Calculations on monoclinic NaAlTi2GeO8 (No. 8) with DFT (r2SCAN) yield a volume of 10.8 Å³/atom.
Calculations on tetragonal MgNiSi(001) surface (No. 129) with RPBE yield an adsorption energy of H by RPBE of -0.22 eV, an adsorption energy of CH3 by RPBE of 0.74 eV and an adsorption energy of H less that of CH3 by RPBE of -0.96 eV.
With band alignment in G0W0 (on r2SCAN's bands), we obtain for tetragonal Ra2Ca2Bi2O(001) surface (No. 139) an ionisation energy by G0W0 of 3.34 eV and an electron affinity by G0W0 of 2.05 eV.
With optB86b-vdW, we obtain for SnF4 (I4/mmm) a net magnetic moment of 0.00 μB/atom.
With r2SCAN solubility by mass action in a pair-diffusion simulation, we obtain for Si:P (30 nm, 1×10²¹ cm⁻³) on Si:B (1×10¹⁸ cm⁻³) annealed 0.012 s at 1250 °C with interstitial ratio CI/CI* = 0.4 an active dopant at the surface of 30.8 10¹⁹ cm⁻³.
Calculations on CaScGe2 (Pmmn) with DFT (PBEsol) yield a theoretical band gap of 0.00 eV.
With PBEsol, we obtain for GaN: GaN with 2 Mg, 1 O and 2 H added, and 2 Ga and 1 N removed, in charge state −1, structure f5b327 an energy from the start of -1.52 eV.
With DFT (r2SCAN), we obtain for trigonal ZnRe2O8 (No. 164) a density of 5.24 g/cm³, an energy above competing phases of -107 meV/atom and a cohesive energy of 5.32 eV/atom. In experiments on ZnRe2O8 (phase not stated), the density is 5.46 g/cm³.